Calculations on the (151) surface of Hf2CuGe4 (Cmcm) with r2SCAN yield a WF of 4.42 eV. With r2SCAN, we obtain for YNiZn (P-62m) a modulus of rigidity of 33 GPa and a modulus of elasticity in tension of 88 GPa. With a fit to the RPA's screening (on r2SCAN's bands), we obtain for SrAu2SiSe4 (C2221) a screening wavenumber of 1.23 Å⁻¹. Calculations on a (10-13)-oriented surface of Mg2 O8 Sn3 (P6_3mc) with r2SCAN+U (remark: may be polar) yield a surface energy per unit area of 1.25 J m-2. With phonons alone in r2SCAN, at 300 K, we obtain for B1 Zr1 (R-3m) an electron mean free path λ at 300 K (r2SCAN, with any SOC correction) of 11.0 nm and an intrinsic (phonon-limited) resistivity ρ_e-ph at T = 300 K (r²SCAN plus SOC correction, if any) of 17.28 uOhm cm. With r2SCAN+rVV10, we obtain for BaCaMgBi2 (Cmc21) a modulus of rigidity of 23 GPa and a modulus of elasticity in tension of 56 GPa. Calculations on Ge1 Mg1 Ni1 (Pnma) with r2SCAN yield a modulus of rigidity of 45 GPa and a modulus of elasticity in tension of 119 GPa. With r2SCAN, we obtain for a (001)-oriented surface of Al2 As1 Cu1 Se2 (I-4m2) an ionization potential (IP) of 4.94 eV. Calculations on Mn1 Ni6 Zn1 (Fm-3m) with phonons alone in PBEsol, with the spins held in order, at 300 K yield an electron-phonon resistivity ρ_e-ph at T = 300 K of 8.57 uOhm cm and a phonon-limited electron MFP at 300 K of 12.0 nm. Calculations on pseudowollastonite-type SrGeO3 (C2/c) with AMSET without the carriers' screening of phonons (r2SCAN's bands fitted to HSE06's, with spin-orbit coupling) yield an electron mobility at 900 K (AMSET) of 5 cm²/(V s), an AMSET-calculated power factor (PF) at 900 K, maximised over electron concentration of 1.8 μW/(cm K²), an n-type Seebeck coefficient S (10¹⁹ cm⁻³, 900 K, AMSET) of -329 μV K⁻¹, a maximum n-type thermoelectric figure of merit at 900 K for an assumed κ_L of 0.14, an electron mobility μ_e at 900 K along the second-highest-mobility axis (AMSET) of 5 cm²/(V s) and a 1/τ_POP (electrons, pure crystal, 900 K) of 703.4 per ps. Calculations on BaFe2O4 (Cmc21) with r2SCAN+U, with HSE06's ε∞ yield a top of the phonon spectrum at Γ with the LO–TO correction applied of 800 cm-1. Calculations on a (10-10)-oriented surface of CaCu5-type YCu5 with r2SCAN yield a surface energy per unit area of 1.49 J m-2.